First-principles data

formula, system, functional, remark, result
Si(111) covered by 1 ML H (one per top Si atom), "etch step Cl2(g) → Cl (on a further Si) + Cl (on a further Si), with the surface's Si-Si and Si-Si parted (the first reaction of Cl2 near the Si-Si back bond of (*Si)SiCl3; once the site has reacted with 2 HCl), 1.15 nm² supercell", HSE06-D3(BJ)//r²SCAN+rVV10, not checked against measurements, adsorption energy of the unreacted molecule (negative = exothermic) -0.29 eV; energy of the product relative to the separated reactants -0.81 eV
Ru(CO)3⁻ formation by electron attachment to gas-phase RuI(CO)3 with loss of a neutral iodine atom, -, PBE0-D3(BJ)//ωB97X-D3(BJ), not checked against measurements, thermochemical threshold at 0 K 0.76 eV
monoclinic gallium oxide, "Mo_Ga defect, global-minimum configuration found for each charge state", r2SCAN, the supercell may bias an open shell's anisotropy; not checked against measurements, "lowest principal value of the elastic dipole tensor for q = +2, EF = E_VBM (positive = expansive) 2.1 eV; intermediate principal value of the elastic dipole tensor (positive = expansive) for charge state +2, Fermi level at the VBM 6.5 eV; largest principal value of the elastic dipole tensor in charge state +2 with the Fermi level at the VBM (positive for lattice expansion) 7.6 eV"
reaction [WO2(C3H2O4)(OH)(H2O)]⁻(aq) ⇌ [WO2(C3H2O4)(OH)2]²⁻(aq) + H⁺(aq), "ligand, in any protonation state: malonate", r²SCAN-D4/SMD//B3LYP-D4 with no outer waters and a literature proton hydration energy, the same calculation in ωB97M-V/SMD missed its lab check; the method's mean absolute error on like measurements is 4.0 log units, pKa (25 °C) 5.4
antipolar orthorhombic (Pbca) HfO2 with Yb on 18.8% of the cation sites and compensating vacancies on 4.69% of the O sites, "stress-free, one quasi-random Hf26Yb6O61 cell", HSE06 on r²SCAN+rVV10 geometries, not checked against measurements; the antipolar phase is strongly distorted; 4f levels left out, calculated band gap (counting any defect levels) 5.75 eV
α-AlF3(01-12) with one extra AlF3 formula unit, "reaction Al(hfac)3* → Al(hfac)3(g) at the added Al atom (originally bonded to 5 F), 1.92 nm² supercell", r²SCAN+rVV10, not checked against measurements; a state may be metastable, desorption energy of the volatile etch product 3.60 eV
alpha-cristobalite SiO2 (101) surface carrying 4.9 × 10¹⁴ NH2/cm², "band of the Hf-N stretch of N bonded to two C and Hf (mixed with the rock of CH3 bonded to C; rock of CH3 bonded to N; 2 modes per cell) at the reacting site after the step N-H* + Hf(NEtMe)4 → N-Hf(NEtMe)3* + HNEtMe, 1.6 nm² surface cell", r²SCAN+rVV10, such values missed their lab check in r2SCAN+rVV10; one of several forms of this termination; the product may have lower forms, harmonic vibrational frequency of the band's lowest mode 564 cm^-1; harmonic vibrational frequency of the band's highest mode 571 cm^-1; harmonic vibrational frequency for an electric field normal to the surface 571 cm^-1; ω_harm (E ∥ surface) 566 cm^-1
self-adatom on the (110) surface of face-centered cubic copper, without surface reconstruction, r2SCAN, not checked against measurements, "Vineyard attempt frequency across [-110] 9.7 THz; modulus of the imaginary normal-mode frequency at the saddle-point configuration, across [-110] 1.6 THz"
"HfCl4 adsorbed on Si0.5Ge0.5(100) with OH on the Si and H on the Ge of each dimer, on alternate sides of the row", "molecular adsorbate, areal density 0.82 nm⁻²", RPA@PBEsol//r²SCAN+rVV10, not checked against measurements; one random arrangement of the alloy, ΔE_ads (negative means binding) -1.12 eV
"amorphous mixed oxide of indium, gallium and zinc in the atomic proportions 1:3:6", "Zn atom (bonded to 4 O; 2.56 Å from the defect) at interstitial H (charge -1; as a hydroxyl; nearest metals Zn at 2.4 Å, Zn at 2.5 Å, Zn at 2.6 Å, Ga at 2.6 Å and Zn at 3.0 Å)", LAK on r²SCAN geometries, "such values missed their lab check; a learned potential made the glass; metals trap two of the electrons, and in HSE06 such forms are almost never as stable as charge +1; includes a lasting rearrangement of the glass", C_Q(⁶⁷Zn) 22.8 MHz
"amorphous mixed oxide of indium, gallium and zinc in the atomic proportions 3:1:1", "In atom (bonded to 6 O at 2.02 to 2.47 Å), quenched sample no. 1, free of defects", r2SCAN, "such values missed their lab check, which had only other elements; a learned potential made the glass", QCC C_Q for In-115 -409 MHz; ηQ 0.37
amorphous oxide of In and Ga in the atomic ratio 1:1, "O atom (of a hydroxyl; neighbours Ga at 1.90 Å (which has 4 O), Ga at 1.90 Å (4 O); H at 1.002 Å; 1.0 Å from the defect) at an O vacancy holding two H (charge +2; as one H on metal and a hydroxyl; the missing O was bonded to 1 In and 2 Ga; nearest metals In at 2.0 Å, Ga at 2.2 Å, Ga at 2.2 Å, Ga at 3.2 Å and In at 3.3 Å)", r2SCAN, "not checked against measurements; a learned potential made the glass; the structure isn't a minimum in HSE06; without the cell's charged background, about 0.2 eV higher per unit of positive charge; with the core hole its sign may differ", initial-state oxygen 1s core-electron binding energy minus its mean value in the film without defects 0.92 eV; initial-state O 1s core-level binding energy shift relative to the same atom in the defect-free structure 1.53 eV